Formula  Space group  Theory  Result
V7Au  Pm-3  r2SCAN  Re εr at 633 nm wavelength -9.8; imaginary permittivity ε″ at 633 nm 27
VC10N2H8F3  I222  r2SCAN+rVV10  elastic constant C44 8.0 GPa; elastic constant C55 3.3 GPa; elastic constant C66 9.9 GPa
Ca3Pd4Sn4  I-43m  r2SCAN  mean Ca Bader volume 16.3 Å^3; mean Pd Bader volume 23.8 Å^3; mean Sn Bader volume 30.5 Å^3
CGa2NSc4  P-3m1  r2SCAN  cell volume per atom 16 Å^3/atom
Na3Li2PuO6  C2/m  r2SCAN+U  theoretical lowest direct bandgap 2.40 eV; theoretical SOC-corrected band gap 1.88 eV
Ca5Sn2  Cccm  r2SCAN  Vzz(Sn) -2.40 ×10²¹ V/m²; Sn-site field-gradient asymmetry parameter 0.44
Pd6Cu2Al  Fmmm  r2SCAN  product of resistivity and electron mean free path along the least favourable axis 11.5 ×10⁻¹⁶ Ω m²
NaCuPS4  I4/mcm  r2SCAN  electron occupation of the 3d subshell per copper atom 9.5; centre of gravity of the occupied Cu 3d states with respect to the top of the valence band -2.90 eV; electron occupation of the 3p subshell per phosphorus atom 2.8; electron occupation of the 3p subshell per sulfur atom 4.7; centre of gravity of the occupied S 3p states with respect to the top of the valence band -3.38 eV